Calculated properties

r2SCAN-D4//ωB97X-D3(BJ) predicts that the gas-phase ion-pair formation e⁻ + MgMe(NH2) → MgMe⁺ + NH2⁻ + e⁻ (remark: not checked against measurements) has a thermochemical threshold energy at 0 K of 9.56 eV.

r2SCAN molecular dynamics gives one impact of a neutral 6.8 eV Xe atom on pristine Pt(111) (target at 0 K, bombarded at 30° to the normal, line of incidence 0.83 and 1.94 Å from two Pt atoms in the top surface plane) (remark: one trajectory, not a mean) a greatest depth of the Xe (below the host's highest atom, negative above it) of -1.74 Å, a closest approach of the projectile to any Pt atom of 2.11 Å and a greatest recoil energy of any of the slab's Pt atoms of 2.63 eV.

scalar-relativistic r2SCAN gives the P + Bi system (two neutral atoms in free space) (lowest electronic state obtained, classical binary collision, repulsive part of the potential only, phosphorus on bismuth at rest, incident energy in the lab frame) (remark: not checked against measurements) a nuclear stopping cross section (at 115 eV) of 117 eV Å², a nuclear stopping cross section (at 344 eV) of 213 eV Å², a nuclear stopping cross section (at 1148 eV) of 378 eV Å² and a nuclear stopping cross section (at 3445 eV) of 570 eV Å².

PBEsol + Landauer transport predicts that Co at the Σ9 (114)[1-10] symmetric tilt grain boundary in bcc W (substituting for W, 1.17 solute atoms per nm²) (remark: the same calculation in r2SCAN missed its lab check on pure metals' clean boundaries; the functionals differ widely on the added resistance; what a magnetic solute adds depends strongly on the functional; the functionals differ on the solute's moment; may not be converged; its magnetic state is unsure) has a specific resistance added to the clean boundary's of 0.080 fΩ m², a specific resistance of 1.31 fΩ m², a mean electron reflection probability of 55.5 % and a Landauer conductance per area of 0.4242 ×10¹⁵ S/m².

r2SCAN+rVV10 predicts that a single Co adatom on Cu(100) (remark: this method missed its lab check on metal adatoms) has an adsorption energy from the free atom (negative if bound) of -3.412 eV.

r2SCAN+rVV10 gives O3 adsorbed on diamond(100)-(2×1), with one H on each dimer atom (coverage 0.99 per nm², intact) (remark: the gap nearly closes, so it's sensitive to the cell and method) a net Bader charge on the adsorbate of -0.26 e and a vacuum level shift on adsorption of 0.77 eV.

RPBE//r2SCAN+rVV10 predicts that the reaction H2(g) + CH3* → H* + CH4(g) (exchange with a surface group; the molecule's H atom bonds to the surface group's C atom, and the rest of the molecule stays on the surface) at a surface Ga atom on otherwise clean GaN(112̄0) surface (neighbouring N atom carrying H, lateral cell area 1.14 nm²) (remark: not checked against measurements; a state may be no true minimum) has an adsorption energy before reaction (negative if bound) of 0.11 eV.

RPBE//rev-vdW-DF2 predicts that the reaction Rh(C2H4)2(Cp)* + O* → Rh(C2H4)2* + cyclo[CH(O)CHCHCHCH]* on Rh(211) (remark: the barrier may be far too high, as the path may not begin at the reactant's lowest pose; only an estimate, as no saddle converged) has an activation barrier from the separately adsorbed reactants of 0.54 eV.

ωB97M-V/SMD//B3LYP-D4 predicts that the reaction of SiF₃–OSiH₃ (model compound for SiO₂) with H₃PO₄ and the H₃O⁺ ion that cleaves the Si–O linkage in water (3 extra explicit H2O, [preassociated etchant] = 1 M, associative mechanism) (remark: this method missed its lab check; no saddle was found, so a constrained structure stands in for it) has an electronic energy of the third transition state relative to the separated reactants (Si-O breaks) of 0.3 kJ/mol.

HSE06 on r2SCAN geometries gives an O atom (neighbours Ga at 1.89 Å (which has 3 O), In at 2.17 Å (5 O), In at 2.24 Å (6 O), In at 2.26 Å (6 O); 2.8 Å from the defect) at an O vacancy (charge +1; the missing O was bonded to 2 In and 2 Ga; nearest metals Ga at 1.8 Å, Ga at 2.2 Å, In at 2.5 Å, In at 2.6 Å and In at 3.6 Å) in In-Ga-O in the amorphous phase (In:Ga at. ratio 3:1) (remark: not checked against measurements; a learned potential made the glass; it may ionize in a larger cell; this form is never the stable one in HSE06) an isotropic ¹⁷O hyperfine coupling of -59.6 MHz, a principal ¹⁷O hyperfine value (smallest in size) of -52.1 MHz, a principal ¹⁷O hyperfine value (middle in size) of -52.3 MHz and a principal ¹⁷O hyperfine value (largest in size) of -74.4 MHz.

r2SCAN+rVV10 predicts that an Mo adatom at a close-packed step on Mo(110) with Sn at alternate step-edge sites (remark: the adatom is metastable, as it's lower once it enters or rearranges the surface; the slab's magnetism may be an artefact; the added element's arrangement is assumed) has a distance to the nearest Mo atom (at the step's foot) of 2.36 Å, a Bader charge (at the step's foot) of -0.06 e and a magnitude of its Hirshfeld spin moment (at the step's foot) of 0.01 μB.

RPBE ΔSCF on r2SCAN+rVV10 geometries predicts that a surface Ru atom (bonded to 6 Al and 4 Ru, and to 2 C and Co of the adsorbate; 0.2 Å above the adsorbate-free surface's top heavy atom) beside intact adsorbed dicobalt hexacarbonyl tert-butylacetylene on bare RuAl(110) (coverage 1.00 per nm²) (remark: its lab check passed, but had no case like this; its calibration, in a metal, may not carry over; at best metastable, as a reacted form is lower) has a core-level Ru 3d5/2 binding energy (from the Fermi level, calibrated to one measured line) of 279.34 eV.

LAK predicts that HfReSi (space group P-62m) (r2SCAN structure) has a ballistic conductance per area (across the (0001) plane) of 0.295 ×10¹⁵ S/m², a ballistic conductance per area (across the (10-10) plane) of 0.143 ×10¹⁵ S/m², a ballistic conductance per area (across the (11-20) plane) of 0.149 ×10¹⁵ S/m² and a ballistic conductance per area (across the (10-11) plane) of 0.273 ×10¹⁵ S/m².

B2GP-PLYP-D3(BJ)//ωB97X-D3(BJ) gives the gas-phase ion-pair dissociation e⁻ + WHF₃ → WF₃⁺ + H⁻ + e⁻ (remark: not checked against measurements; a ground state's spin is unsure) a thermochemical threshold energy at 0 K of 10.72 eV.

LAK on r2SCAN geometries gives an In atom (bonded to 6 O; 2.73 Å from the defect) at an O vacancy holding two H (charge +2; as one H on metal and a hydroxyl; the missing O was bonded to 3 In and 1 Zn; nearest metals In at 2.0 Å, In at 2.5 Å, In at 2.6 Å, Zn at 2.6 Å and In at 3.6 Å) in amorphous In-Ga-Zn-O (In:Ga:Zn = 5:1:3) (remark: such values missed their lab check, which had only other elements; a learned potential made the glass) a quadrupole coupling C_Q of ¹¹⁵In of -174 MHz.

r2SCAN+rVV10 gives Ba-doped tetragonal (P42/nmc) Hf₀.₅Zr₀.₅O₂ with Ba on 3.12% of cation sites and compensating vacancies on 1.56% of O sites (in-plane lattice fixed to the polar phase's (001) plane at -1% biaxial strain, most stable orientation of this phase, one Zr₁₆Hf₁₅BaO₆₃ special quasirandom structure) (remark: not checked against measurements; the tetragonal cell is distorted, and is tetragonal only on average) a shortest edge of the pseudocubic cell of 4.992 Å, a middle edge of the pseudocubic cell of 5.152 Å and a longest edge of the pseudocubic cell of 5.219 Å.